First-principles data

- Fe2GeS4 (space group P-42m): r2SCAN+rVV10 volume 20.0 A^3/atom
- MnAuSi$_{2}$ (space group No. 38): r²SCAN volume 15.1 A^3/atom
- Y$_{5}$C (space group No. 166): r²SCAN volume 28.4 A^3/atom
- Hf3Si5 (space group Cmcm): r²SCAN volume 16.3 A^3/atom
- YMoO$_{3}$ (space group No. 62): HSE volume 12.1 A^3/atom
- AgBi$_{2}$Te$_{4}$ (space group No. 12): r2SCAN+rVV10 volume 31.8 A^3/atom
- Co$_{3}$SnSi (space group No. 26): r²SCAN volume 13.1 A^3/atom
- CoNi$_{4}$Be$_{5}$ (space group No. 166): r²SCAN volume 8.6 A^3/atom
- VCuSi$_{2}$ (space group No. 194): r²SCAN volume 12.7 A^3/atom
- Li$_{2}$Cu$_{2}$O$_{3}$ (space group No. 2): r²SCAN volume 9.8 A^3/atom
- La2SnO5 (space group Pna21): r2SCAN+rVV10 volume 14.3 A^3/atom
- Y$_{2}$Te$_{2}$S (space group No. 60): r2SCAN+rVV10 volume 30.8 A^3/atom
- NiFe$_{2}$SiO$_{6}$ (space group No. 14): r2SCAN+U volume 10.5 A^3/atom
- CrHf$_{3}$N$_{5}$ (space group No. 8): r²SCAN volume 11.5 A^3/atom
- Mn$_{3}$ZrS$_{5}$ (space group No. 8): r2SCAN+rVV10 volume 20.5 A^3/atom
- Tl2Sn2TaO5 (space group Pc): r²SCAN volume 17.8 A^3/atom
- InWO (space group P-1): r²SCAN volume 17.9 A^3/atom
- Ga$_{2}$MoO$_{6}$ (space group No. 194): r²SCAN volume 13.2 A^3/atom
- Mg2VSe4F (space group Pm): r2SCAN+rVV10 volume 19.6 A^3/atom
- CoZn (space group Pnma): GGA-PBEsol volume 11.6 A^3/atom
- Y$_{3}$ScSi$_{3}$ (space group No. 62): r²SCAN volume 22.3 A^3/atom
- TlYbZnCl$_{7}$ (space group No. 8): r²SCAN volume 30.1 A^3/atom
- In$_{3}$SbS$_{4}$ (space group No. 62): r2SCAN+rVV10 volume 25.7 A^3/atom
- Ca3Ag4Au3 (space group P21/m): r²SCAN volume 21.9 A^3/atom
- Zr3CO4 (space group P42/mmc): r2SCAN+rVV10 volume 13.0 A^3/atom
- V$_{5}$Os$_{3}$B$_{12}$ (space group No. 187): r²SCAN volume 8.8 A^3/atom
- CsMn2SbBr2 (space group P-42m): r²SCAN volume 33.8 A^3/atom
- GaRhF$_{6}$ (space group No. 155): r²SCAN volume 11.6 A^3/atom
- Mg$_{2}$O(SO$_{4}$) (space group No. 141): r2SCAN+U+rVV10 volume 11.0 A^3/atom
- FeRh$_{3}$Bi$_{12}$ (space group No. 148): r2SCAN+rVV10 volume 28.0 A^3/atom
- Ba$_{2}$WPN$_{5}$ (space group No. 129): r²SCAN volume 15.2 A^3/atom
- BaTiP$_{2}$ (space group No. 67): r²SCAN volume 25.9 A^3/atom